compound	symmetry	system	theory	mean NN distance [Å]	min. Sb–1NN distance [Å]	distance from antimony to the furthest atom in its first coordination sphere [Å]
In4GaP3Sb2	R3m, rhombohedral	under biaxial strain of +1.5% in the (0001) plane, other dimensions fixed	PBEsol	2.595	2.660	2.831